{"compound": "monoclinic Y₄ZnPTe₂", "space_group": "No. 10", "method": "r²SCAN+rVV10", "net spin moment [μ_B/atom]": 0.00}
{"compound": "trigonal intermetallic Sr₂Ca", "space_group": "No. 164", "method": "DFT-r2SCAN", "net spin moment [μ_B/atom]": 0.01}
{"compound": "monoclinic barium tin antimonide Ba₈Sn₂Sb", "space_group": "No. 12", "method": "DFT-r2SCAN", "net spin moment [μ_B/atom]": 0.00}
{"compound": "monoclinic lithium lead copper chloride LiPbCu₂Cl₆", "space_group": "No. 5", "method": "r²SCAN+U+rVV10", "net spin moment [μ_B/atom]": 0.00}
{"compound": "α-titanium monoxide", "method": "r²SCAN+U", "net spin moment [μ_B/atom]": 0.00}
{"compound": "triclinic cesium strontium manganese iodide CsSrMnI₆", "space_group": "No. 1", "method": "r²SCAN+U+rVV10", "net spin moment [μ_B/atom]": 0.00}
{"compound": "triclinic Cu₂RhTeO₆", "space_group": "No. 2", "method": "DFT-r2SCAN", "net spin moment [μ_B/atom]": 0.10}
{"compound": "monoclinic Sr₆Ge₂N", "space_group": "No. 14", "method": "DFT-r2SCAN", "net spin moment [μ_B/atom]": 0.00}
{"compound": "Ca6Al2O", "space_group": "C2/m", "method": "DFT-r2SCAN", "net spin moment [μ_B/atom]": 0.00}
{"compound": "monoclinic gadolinium cobalt germanide Gd₂CoGe₂", "space_group": "No. 12", "method": "DFT-r2SCAN", "net spin moment [μ_B/atom]": 2.74}
{"compound": "rhombohedral rubidium bismuth magnesium fluoride Rb₂BiMg₃F₁₂", "space_group": "No. 166", "method": "DFT-r2SCAN", "net spin moment [μ_B/atom]": 0.00}
{"compound": "rhombohedral lithium bismuth neptunium sulfide Li₃Bi₃NpS₈", "space_group": "No. 166", "method": "DFT-r2SCAN", "net spin moment [μ_B/atom]": 0.00}
{"compound": "rhombohedral cesium thallium tantalum chloride Cs₂TlTa₆Cl₁₈", "space_group": "No. 148", "method": "r²SCAN+rVV10", "net spin moment [μ_B/atom]": 0.00}
{"compound": "rock salt niobium carbide", "space_group": "No. 225", "method": "B3LYP", "net spin moment [μ_B/atom]": 0.00}
{"compound": "tetragonal intermetallic Ba₄Sr₃Ag", "space_group": "No. 123", "method": "DFT-r2SCAN", "net spin moment [μ_B/atom]": 0.00}
{"compound": "monoclinic rubidium mercury uranium chloride Rb₂HgUCl₆", "space_group": "No. 11", "method": "r²SCAN+rVV10", "net spin moment [μ_B/atom]": 0.20}
{"compound": "La2AlTe", "space_group": "Cmcm", "method": "r²SCAN+rVV10", "net spin moment [μ_B/atom]": 0.00}
{"compound": "tetragonal bismuth uranium oxide BiU₂O₂", "space_group": "No. 139", "method": "DFT-r2SCAN", "net spin moment [μ_B/atom]": 1.00}
{"compound": "triclinic CrGeOS", "space_group": "No. 1", "method": "DFT-r2SCAN", "net spin moment [μ_B/atom]": 0.00}
{"compound": "K3O", "space_group": "R-3", "method": "r²SCAN+rVV10", "net spin moment [μ_B/atom]": 0.00}
{"compound": "monoclinic iron palladium oxide Fe₂PdO", "space_group": "No. 8", "method": "DFT-r2SCAN", "net spin moment [μ_B/atom]": 0.00}
{"compound": "Li2CeBiSe4", "space_group": "P2/m", "method": "DFT-r2SCAN", "net spin moment [μ_B/atom]": 0.00}
{"compound": "KCu2(SO4)2(OH)2", "space_group": "C2/m", "method": "DFT-r2SCAN", "net spin moment [μ_B/atom]": 0.06}
{"compound": "monoclinic cesium iron bromide Cs₂Fe₂Br₇", "space_group": "No. 8", "method": "r²SCAN+U+rVV10", "net spin moment [μ_B/atom]": 0.00}